{"formula": "baddeleyite-type HfO₂", "case": "pair made of a Hf monovacancy and W incorporated on the Hf sublattice, net magnetization 0 μB (q = 0), 1 μB (q = -1)", "xc": "HISS", "remark": "one charge is never the lowest (negative U); the carrier changes its orbital on the way; one vibration describes it poorly; the host also self-traps holes; from an extrapolated curve; such barriers missed their lab check, and real ones can be far lower", "nonradiative hole capture barrier in the Marcus approximation, charge state -1 before capture [eV]": 0.15}
{"formula": "rhombohedral AlLaO₃", "case": "vanadium incorporated on the Al sublattice, net magnetization 0 μB (q = +2), 1 μB (q = +1)", "xc": "HSE06", "remark": "the carrier changes its orbital on the way; such barriers missed their lab check, and real ones can be far lower", "Marcus barrier for conduction-band electron capture by the +2 charge state [eV]": 2.33, "classical hole capture barrier at charge +1 from the configuration coordinate diagram [eV]": 0.13, "nonradiative hole capture barrier in the Marcus approximation, charge state +1 before capture [eV]": 0.11}
{"formula": "orthorhombic Si₂N₂O", "sg": "Cmc2₁, #36", "case": "Sc incorporated on the Si sublattice, net magnetization 2 μB (q = +1), 1 μB (q = 0)", "xc": "HISS", "remark": "from an extrapolated curve; such barriers missed their lab check, and real ones can be far lower", "nonradiative hole capture barrier in the Marcus approximation, charge state 0 before capture [eV]": 0.08}
{"formula": "4H-SiC", "sg": "P63mc", "case": "P on C's site next to a vacancy of C, on the quasi-cubic site of C and the quasi-cubic site of C, net spin 0 μB at charge +3 and 1 μB at charge +2", "xc": "HSE06", "remark": "the pair isn't bound at some charges; such barriers missed their lab check, and real ones can be far lower", "Marcus barrier for conduction-band electron capture by the +3 charge state [eV]": 1.19, "classical hole capture barrier at charge +2 from the configuration coordinate diagram [eV]": 0.05, "nonradiative hole capture barrier in the Marcus approximation, charge state +2 before capture [eV]": 0.05}
{"formula": "monoclinic ZnGaInO₄", "sg": "P2/m, #10", "case": "pair made of a Ga monovacancy and Hf incorporated on the In sublattice, cations ordered, In site, first shell of 6 O with mean distance 2.19 Å, m_tot = 1 μB at q = +1 and 2 μB at q = 0, metastable (not lowest-energy) state at q = +1", "xc": "DD-r2SCAN", "remark": "may be a broken-symmetry spin state; one charge is never the lowest (negative U); the carrier's state changes on the way, so the curve is extrapolated; the carrier changes its orbital on the way; such barriers missed their lab check, and real ones can be far lower", "Marcus barrier for conduction-band electron capture by the +1 charge state [eV]": 0.83}
{"formula": "diamond cubic Si", "case": "pair made of interstitial Cr and substitutional Au, net magnetization 3 μB (q = 0), 4 μB (q = -1)", "xc": "DD-r2SCAN", "remark": "such barriers missed their lab check, and real ones can be far lower", "Marcus barrier for conduction-band electron capture by the 0 charge state [eV]": 0.00, "nonradiative hole capture barrier in the Marcus approximation, charge state -1 before capture [eV]": 2.33}
{"formula": "c-In₂O₃", "case": "pair made of an In monovacancy and F incorporated on the O sublattice, 6-fold O-coordinated In site, mean distance 2.19 Å, total magnetic moment 2 μB for q = +2 and 1 μB for q = +1", "xc": "DD-r2SCAN", "remark": "the same atoms are lower as another defect; the host also self-traps holes; such barriers missed their lab check, and real ones can be far lower", "nonradiative hole capture barrier in the Marcus approximation, charge state +1 before capture [eV]": 0.00}
{"formula": "zinc-blende GaAs", "sg": "F-43m", "case": "C on As's site next to a vacancy of As, net spin 0 μB at charge +2 and 1 μB at charge +1", "xc": "HISS", "remark": "one charge is never the lowest (negative U); other motions may carry the capture; such barriers missed their lab check, and real ones can be far lower", "Marcus barrier for conduction-band electron capture by the +2 charge state [eV]": 0.19}